DFT results

- Nb₄CuSi [P4/mcc, No. 124]: r²SCAN r2SCAN square-wire resistivity ρ (w = 8 nm, T = 300 K, any SOC correction included) 50.8 micro-ohm cm, τ_Drude(300 K) 6.53 fs, phonon-limited resistivity at 77 K from the Ziman formula (r2SCAN, including any spin-orbit correction) 11.43 micro-ohm cm, unscreened plasma frequency ωp from the r²SCAN functional 3.21 eV, phonon-limited TCR at 300 K (r2SCAN, including any SOC correction) 0.362 % per K, resistivity anisotropy ρ_max/ρ_min (r2SCAN, with any spin-orbit correction) 2.27
- ordered Hf₀.₂₅Ti₀.₇₅C [Pm3̄m, No. 221]: r²SCAN B0 253 GPa
- Ca4SmO(BO3)3 [Cm]: r²SCAN+rVV10 (remark: 4f moments left out) magnetic moment 0.00 μB/atom
- GdNi [Cmcm]: r²SCAN shear elastic modulus 21 GPa, E 58 GPa
- Ca₄BiBr₅ [C2/m, No. 12]: G0W0@r²SCAN (with r²SCAN's spin-orbit coupling added) computed minimum direct band gap (G0W0+SOC) 2.50 eV, computed energy difference between the lowest direct and fundamental quasiparticle gaps (G₀W₀ including spin–orbit coupling) 0.00 eV
- FeZrSbO₆ [P312, No. 149]: Boltzmann equation in r²SCAN (remark: without scattering by spins) ratio of maximum to minimum directional lattice thermal conductivity at 300 K from the Boltzmann transport equation with the r2SCAN functional 1.02, lowest principal lattice thermal conductivity at 300 K from the phonon Boltzmann equation with r2SCAN force constants 11.29 W/m-K, r2SCAN direction-averaged lattice thermal conductivity κL at 300 K 11.36 W/m-K
- La₂InGe₂(310) [P4/mbm, No. 127]: r²SCAN+rVV10 surface energy σ 1.04 J m⁻²
- Mg₂Al₂S₅ [P3̄m1, No. 164], temperature: 300: HSE06+D3 c-axis κl at T = 300 K obtained by solving the BTE at the HSE06 level 2.19 W/m-K
- LiZr3In4 [P4/mmm]: r²SCAN+rVV10 theoretical density 7.43 g/cc, energy relative to competing phases 4 meV per atom, cohesive energy per atom 4.20 eV atom⁻¹, DOS(EF) 0.49 per eV per atom
- Lu₂MgS₄ [Pnma, No. 62]: r²SCAN lattice thermal conductivity along the a axis at 300 K from the Boltzmann transport equation with r2SCAN 2.91 W/m-K, lattice thermal conductivity along the b axis at 300 K (BTE, r2SCAN) 4.56 W/m-K, phonon thermal conductivity along the c axis at 300 K from r2SCAN Boltzmann transport calculations 4.02 W/m-K, phonon MFP at 50% of cumulative κL at 300 K from the Boltzmann transport equation with r2SCAN 94.7 nm, r2SCAN-BTE orientationally averaged lattice thermal conductivity at 300 K in the isotopically pure limit 3.85 W/m-K, relative weight of four-phonon processes in the scattering of heat-conducting phonons at 300 K (r2SCAN Boltzmann transport) 5.5 %
- CuMn₂(PO₄)₃ [P1̄, No. 2]: r²SCAN (remark: without scattering by spins) lattice thermal conductivity along the a axis at 300 K from the Boltzmann transport equation with r2SCAN 1.61 W/m-K, lattice thermal conductivity along the b axis at 300 K (BTE, r2SCAN) 1.49 W/m-K, phonon thermal conductivity along the c axis at 300 K from r2SCAN Boltzmann transport calculations 1.63 W/m-K, r2SCAN-BTE orientationally averaged lattice thermal conductivity at 300 K in the isotopically pure limit 1.47 W/m-K, κL along the highest-κ direction at 300 K (r2SCAN, BTE) 1.82 W/m-K
- Mg₂Ni₃Si Laves phase: r²SCAN r.m.s. velocity on the Fermi surface 4.21 10⁵ m/s, ωp (E ∥ a) 2.69 eV, b-axis plasma frequency 2.69 eV, c-axis plasma frequency 5.21 eV
- Mg3HgTe4 [P-43m]: AMSET without the carriers' screening of phonons (r²SCAN's bands fitted to HSE06's, with spin-orbit coupling) fraction of electron scattering due to polar phonons in the pure crystal at 300 K 99 %, best-to-worst-axis S²σ ratio at 300 K from AMSET, at the electron concentration that maximizes the best-axis S²σ 1.0, (S²σ)_max along the best-performing axis (n-type, T = 300 K, AMSET) 3.5 μW/(cm K²), σ (AMSET, ne = 10¹⁹ cm⁻³, T = 300 K) 180 S/cm, AMSET-calculated mobility at 300 K for an electron concentration of 10¹⁹ cm⁻³ 112 cm² V⁻¹ s⁻¹
- SnVO₄ [Cmmm, No. 65]: r²SCAN ΔHf -2.21 eV atom⁻¹
- DyNiAl [P6̄2m, No. 189]: r²SCAN width of the hyperbolic energy window 0.00 eV, C* 2, CIELAB L* 79, a* value -2, yellowness (b*) -1, lowest plasma energy ħω_p over all polarisations 2.98 eV
- YCo₃Ni₂(112̄1) [P6/mmm, No. 191]: r²SCAN workfunction 4.02 eV
- MnAl₂Si [P2₁/c, No. 14]: Meep, on r²SCAN with the gap of HSE06 wire-grid extinction ratio (ER) at λ = 365 nm 44.3 dB, wire grid polarizer transmission (365 nm) 55 %
- CaMg₂(AsO₄)₂ [R3̄, No. 148]: r²SCAN average volume per atom 11.5 A^3/atom
- BiScS3 [R3c]: HSE average volume per atom 24.0 A^3/atom
- AgTe₅(001) [Cmcm, No. 63]: r²SCAN+rVV10 workfunction 5.05 eV
- dugganite-type Pb₃Zn₃V₂TeO₁₄: HSE computed direct gap Eg^dir 4.71 eV
- KPO₃ [P2₁/c, No. 14], non-spin-polarized: HSE computed direct gap Eg^dir 6.88 eV, theoretical density 2.30 g/cc [experiment: KPO3 (phase not stated): density = 2.393 g/cm³]
- Hg₂CdO₂(SO₄) [P1̄, No. 2]: HSE computed band-gap energy 3.08 eV
- Ti₂ZnIn [P4/mmm, No. 123]: GGA-PBEsol average volume per atom 16.6 A^3/atom